Simulation summary

1. cubic diindium trioxide, Se_{O} center, net spin 0 μB at charge +2 and 1 μB at charge +1: r²SCAN (remark: one charge is never the lowest (negative U); the host also self-traps holes; such barriers missed their lab check, and real ones can be far lower) classical capture barrier from the configuration-coordinate curves (hole capture at charge +1) 0.04 eV
2. indium monophosphide, Sb_{In} center, net spin 1 μB at charge +1 and 0 μB at charge 0: HISS (remark: such barriers missed their lab check, and real ones can be far lower) classical capture barrier from the configuration-coordinate curves (electron capture at charge +1) 0.02 eV, Marcus capture barrier (electron capture at charge +1) 0.02 eV, classical capture barrier from the configuration-coordinate curves (hole capture at charge 0) 2.42 eV, Marcus capture barrier (hole capture at charge 0) 1.70 eV
3. aluminium nitride, (Ca_{Al}–V_{N}) defect complex, net spin 1 μB at charge -1 and 0 μB at charge -2: r²SCAN (remark: a lower electronic state was found; such barriers missed their lab check, and real ones can be far lower) classical capture barrier from the configuration-coordinate curves (electron capture at charge -1) 0.09 eV, Marcus capture barrier (electron capture at charge -1) 0.09 eV
4. beta-gallium sesquioxide, (Zr_{Ga}–V_{Ga}) defect complex, on the Ga site with 4 O neighbours at a mean 1.84 Å and the Ga site with 4 O neighbours at a mean 1.84 Å, net spin 2 μB at charge +2 and 1 μB at charge +1: HSE (remark: the same atoms are lower as another defect; one charge is never the lowest (negative U); the pair isn't bound at some charges; the carrier changes its orbital on the way; one vibration describes it poorly; from an extrapolated curve; such barriers missed their lab check, and real ones can be far lower) classical capture barrier from the configuration-coordinate curves (electron capture at charge +2) 0.04 eV
5. 4H-carborundum [P6_3mc, no. 186], (Cl_{C}–C_{i}) defect complex, on the hexagonal site of C, net spin 1 μB at charge 0 and 0 μB at charge -1: HSE (remark: it has rearranged away from the named sites; such barriers missed their lab check, and real ones can be far lower) classical capture barrier from the configuration-coordinate curves (electron capture at charge 0) 0.01 eV, Marcus capture barrier (electron capture at charge 0) 0.02 eV
6. zinc-blende GaP [F-43m], As on Ga's site, net spin 0 μB at charge +2 and 1 μB at charge +1: DD-r2SCAN (remark: the same atoms are lower as another defect; from an extrapolated curve; such barriers missed their lab check, and real ones can be far lower) classical capture barrier from the configuration-coordinate curves (electron capture at charge +2) 2.37 eV
7. wurtzite GaN [P63mc], Be on Ga's site next to Ca on Ga's site, net spin 1 μB at charge +1 and 0 μB at charge 0: HISS (remark: the carrier changes its orbital on the way; such barriers missed their lab check, and real ones can be far lower) classical capture barrier from the configuration-coordinate curves (electron capture at charge +1) 1.09 eV, Marcus capture barrier (electron capture at charge +1) 0.93 eV, Marcus capture barrier (hole capture at charge 0) 0.03 eV
8. CuAu-I ordered InGaAs2, As_{Ga} center, net spin 0 μB at charge +2 and 1 μB at charge +1: DD-r2SCAN (remark: such barriers missed their lab check, and real ones can be far lower) classical capture barrier from the configuration-coordinate curves (electron capture at charge +2) 0.11 eV, Marcus capture barrier (electron capture at charge +2) 0.11 eV, classical capture barrier from the configuration-coordinate curves (hole capture at charge +1) 0.00 eV, Marcus capture barrier (hole capture at charge +1) 0.00 eV
9. tetragonal germanium(IV) oxide, N_{O} center, net spin 0 μB at charge +5 and 1 μB at charge +4, in a metastable form at charge +4: HSE (remark: it has rearranged away from the named sites; the same atoms are lower as another defect; an unsure charge correction; from an extrapolated curve; such barriers missed their lab check, and real ones can be far lower) classical capture barrier from the configuration-coordinate curves (electron capture at charge +5) 0.02 eV, Marcus capture barrier (electron capture at charge +5) 0.00 eV, Marcus capture barrier (hole capture at charge +4) 0.22 eV
10. monoclinic hafnium(IV) oxide [P2_1/c, no. 14], (C_{O}–La_{Hf}) defect complex, on the O site with 4 Hf neighbours at a mean 2.20 Å, net spin 1 μB at charge -2 and 0 μB at charge -3, in a metastable form at charge -3: r²SCAN (remark: the pair isn't bound at some charges; such barriers missed their lab check, and real ones can be far lower) classical capture barrier from the configuration-coordinate curves (electron capture at charge -2) 0.08 eV, Marcus capture barrier (electron capture at charge -2) 0.07 eV
11. gallium monoarsenide, Ga_{As} center, net spin 0 μB at charge 0 and 1 μB at charge -1: HISS (remark: the spin is unsure; from an extrapolated curve; such barriers missed their lab check, and real ones can be far lower) classical capture barrier from the configuration-coordinate curves (electron capture at charge 0) 0.08 eV
12. beta-Si3N4 [P63/m], Tc on Si's site, net spin 1 μB at charge -2 and 0 μB at charge -3, in a metastable form at charge -2: r²SCAN (remark: one charge is never the lowest (negative U); such barriers missed their lab check, and real ones can be far lower) classical capture barrier from the configuration-coordinate curves (electron capture at charge -2) 0.62 eV, Marcus capture barrier (electron capture at charge -2) 0.60 eV, Marcus capture barrier (hole capture at charge -3) 1.49 eV
13. magnesium monoxide, Au_{Mg} center, net spin 0 μB at charge +3 and 1 μB at charge +2: HISS (remark: such barriers missed their lab check, and real ones can be far lower) classical capture barrier from the configuration-coordinate curves (hole capture at charge +2) 0.03 eV, Marcus capture barrier (hole capture at charge +2) 0.03 eV
14. tetragonal strontium titanium trioxide, Al_{Ti} center, net spin 1 μB at charge 0 and 0 μB at charge -1: DD-r2SCAN (remark: one charge is never the lowest (negative U); depends on the cell's size; may include a distortion of the host itself; such barriers missed their lab check, and real ones can be far lower) classical capture barrier from the configuration-coordinate curves (electron capture at charge 0) 0.95 eV
15. α-aluminum(III) oxide, Cu_{Al} center, net spin 1 μB at charge +1 and 2 μB at charge 0: HSE (remark: such barriers missed their lab check, and real ones can be far lower) classical capture barrier from the configuration-coordinate curves (hole capture at charge 0) 0.08 eV
16. zinc-blende GaSb [F-43m], Sb on Ga's site, net spin 0 μB at charge +2 and 1 μB at charge +1: HISS (remark: from an extrapolated curve; such barriers missed their lab check, and real ones can be far lower) classical capture barrier from the configuration-coordinate curves (electron capture at charge +2) 0.71 eV
17. cubic yttrium sesquioxide, Ni_{Y} center, on the Y site with 6 O neighbours at a mean 2.28 Å, net spin 0 μB at charge +1 and 1 μB at charge 0: DD-r2SCAN (remark: the host also self-traps holes; from an extrapolated curve; such barriers missed their lab check, and real ones can be far lower) classical capture barrier from the configuration-coordinate curves (hole capture at charge 0) 0.05 eV
18. cubic BAs [F-43m], interstitial H, net spin 0 μB at charge +1 and 1 μB at charge 0: HSE (remark: from an extrapolated curve; such barriers missed their lab check, and real ones can be far lower) classical capture barrier from the configuration-coordinate curves (electron capture at charge +1) 0.55 eV
19. monoclinic ZrO2 [P21/c], Zn on Zr's site, net spin 0 μB at charge 0 and 1 μB at charge -1: HISS (remark: one charge is never the lowest (negative U); one vibration describes it poorly; the host also self-traps holes; such barriers missed their lab check, and real ones can be far lower) classical capture barrier from the configuration-coordinate curves (hole capture at charge -1) 0.32 eV
20. zinc monoxide, (N_{O}–H_{i}) defect complex, net spin 1 μB at charge +3 and 0 μB at charge +2: HISS (remark: one charge is never the lowest (negative U); the pair isn't bound at some charges; from an extrapolated curve; such barriers missed their lab check, and real ones can be far lower) classical capture barrier from the configuration-coordinate curves (electron capture at charge +3) 0.27 eV
21. BN [F-43m], C on B's site, net spin 0 μB at charge +1 and 1 μB at charge 0: HSE (remark: one charge is never the lowest (negative U); from an extrapolated curve; such barriers missed their lab check, and real ones can be far lower) classical capture barrier from the configuration-coordinate curves (electron capture at charge +1) 0.35 eV, Marcus capture barrier (electron capture at charge +1) 0.28 eV, Marcus capture barrier (hole capture at charge 0) 1.34 eV
22. cubic scandium sesquioxide, H_{i} center, net spin 1 μB at charge 0 and 0 μB at charge -1: DD-r2SCAN (remark: one charge is never the lowest (negative U); from an extrapolated curve; such barriers missed their lab check, and real ones can be far lower) classical capture barrier from the configuration-coordinate curves (hole capture at charge -1) 0.33 eV
23. rutile TiO2 [P42/mnm], Rh on Ti's site, net spin 1 μB at charge 0 and 0 μB at charge -1: HSE (remark: depends on the cell's size; such barriers missed their lab check, and real ones can be far lower) classical capture barrier from the configuration-coordinate curves (electron capture at charge 0) 0.85 eV, Marcus capture barrier (electron capture at charge 0) 0.83 eV
24. indium gallium zinc oxide [P2/m, no. 10], (Ga_{Zn}–V_{Zn}) defect complex, with its cations ordered, net spin 1 μB at charge 0 and 0 μB at charge -1: r²SCAN (remark: one charge is never the lowest (negative U); such barriers missed their lab check, and real ones can be far lower) classical capture barrier from the configuration-coordinate curves (electron capture at charge 0) 0.55 eV
25. germanium, (In_{Ge}–In_{Ge}) defect complex, net spin 0 μB at charge 0 and 1 μB at charge -1: DD-r2SCAN (remark: the pair isn't bound at some charges; from an extrapolated curve; such barriers missed their lab check, and real ones can be far lower) classical capture barrier from the configuration-coordinate curves (electron capture at charge 0) 0.18 eV